r2SCAN gives tellurium (010) (No. 19) (4.2 Å film) a CBM depth below vacuum of 3.99 eV. In the lab, Te (P3121) shows an electron affinity of 4.6 eV.
r2SCAN gives the neutral S vacancy (site 2 of 2) in SrCu2GeS4 (No. 154) (24-atom cell, from the pure elements) a formation energy of 2.26 eV.
HSE06 gives a (010) thin film of SrYAuSe3 (about 8 Å thick (on the ordered crystal's own axes), with S for the outermost Se) a calculated direct gap Eg,dir of 2.941 eV.
MACE-MPA-0 (machine-learned potential) predicts that Cu-site Zn in K4Cu2SbBi (No. 38) (1 in 8) has a substitution energy of -0.10 eV.
mBEEF predicts that a neutral As vacancy (site 3 of 3) in Ga6Al2As3Sb5 (Pm) (32-atom cell) has a calculated E_LUMO − E_HOMO of 0.000 eV.
r2SCAN predicts that CdHg2C3N6 (No. 12) has an electron effective mass of 0.65 m0.
r2SCAN predicts that Hf2VN2 (C2/m) has an average distance from V to its 3 nearest neighbors of 2.005 Å.
PBEsol gives the neutral K vacancy (next to 6 Bi and 8 K) in K5AuBi2 (No. 166) (32-atom cell, from the pure elements) a formation energy of 0.85 eV.
rSCAN gives Pt-site Cu in PtAg3 (No. 221) (1 in 8) (remark: doubtful: it includes the strain energy of another functional's geometry) a substitution energy of 0.29 eV.
MS1 predicts that InAu3Sn (100) (No. 59) (5.5 Å film) (remark: doubtful: it includes the strain energy of another functional's geometry) has a surface energy γ of 0.63 J/m2.
PBEsol gives ZrPtPdIn (No. 216) a bulk modulus K of 170 GPa.
r2SCAN gives radium fluoride (111) (No. 225) (11.0 Å film) a CBM depth below vacuum of 0.97 eV.
SOGGA predicts that the (11-20) surface of ScAu2AgGa2 (P-3m1) (8.9 Å film) has an electron work function of 4.36 eV.
HSE06 gives Mg2PtAg3O6 (No. 12) a density of states within about 0.4 eV of the Fermi energy of 0.323 states/eV per atom.
mTASK gives Hf-site Rh in t-hafnia (1 in 8) a total spin moment per cell of 1.002 Bohr magnetons and a max. atomic spin moment ms of 0.759 Bohr magnetons.
PET-OMat-S (machine-learned potential) predicts that W6Mo3Cr3C7N5 (No. 1) has a bulk modulus K of 352 GPa.